BSi2P in I-42d, Ga substituting for B, 1 in 10 by PBEsol → substitution energy E_sub 1.3 eV
tetragonal CaGe3Rh in I4mm by LDA → density of states N(E) averaged over approximately E_F ± 0.4 eV 0.375 states/eV per atom